Computed values

According to GGA-PBEsol, W (Im-3m, No. 229) (uniaxial tension along [111] superimposed on a constant hydrostatic pressure of 8 GPa, other stress components relaxed, stress and strain relative to the hydrostatic state) has a true tensile stress (at 15% tensile strain) of 36.6 GPa, a true tensile stress (at 17.5% tensile strain) of 40.4 GPa, a true tensile stress (at 20% tensile strain) of 43.3 GPa, a true tensile stress (at 22.5% tensile strain) of 45.2 GPa, a true tensile stress (at 25% tensile strain) of 45.5 GPa and a true tensile stress (at 27.5% tensile strain) of 44.2 GPa.